DFT results

compound & symmetry & case & theory & remark & result \\
\hline
HfWO4 & Cmmm & - & PET-OMAD-S (machine-learned potential) & - & lowest optical phonon at the zone centre (negative if imaginary) -43.13 cm⁻¹ \\
NbWSe2Te2 & P-6m2 & neutral Te-on-Se antisite, 24-atom cell & rVV10 & - & mean outward shift of the defect site's first shell of neighbours 0.054 Å; largest shift of a host atom 0.083 Å \\
AlNb2 & P63/mmc & (11-20) surface, 7.0 Å film & GGA-PBE & - & work function 4.26 eV \\
monoclinic InGaAlN₃ & Cm & - & PET-MAD-S 1.6 (machine-learned potential) & - & bulk modulus 179 GPa \\
monoclinic Te₂S & C2 & - & MACE-MPA-0+D3(BJ) (machine-learned potential) & doubtful: this method may have relaxed the cell to another structure than the given one & shear modulus (Hill average) 8.01 GPa; Young's modulus (Hill average) 22.95 GPa; highest zone-centre vibration of the computed cell 147.4 cm⁻¹; Poisson's ratio (Hill average) 0.432 \\
monoclinic MoSi₅C₆ & Cm & - & r²SCAN & - & lattice constant a 10.42 Å; lattice constant b 3.064 Å; lattice constant c 8.990 Å \\
rhombohedral TiTaSi₂ & R3̄m & neutral tantalum antisite on the titanium site, 28-atom supercell, referenced to the pure elements & GGA-PBE & - & formation energy 0.86 eV \\
(110)-oriented tetragonal AuIn surface & P4/mmm & 8.0 Å thick film & r²SCAN & - & work function 4.45 eV \\
C14 HfAl2 & P63/mmc & (10-10) surface, 4.5 Å film & GGA-PBE & doubtful: it includes the strain energy of another functional's geometry & surface energy 1.77 J/m² \\
cubic BaTaO₃ & Pm3̄m & - & GGA-PBE & - & density of states within about 0.4 eV of the Fermi level 0.235 states/eV per atom \\
monoclinic Mg₅HgSTe₅ & Cm & - & MACE-MPA-0 (machine-learned potential) & - & volume 33.0 Å³ per atom \\
rhombohedral ordered InAl₀.₅Ga₀.₅O₃ & R3 & - & GGA-PBE & - & volume 11.2 Å³ per atom \\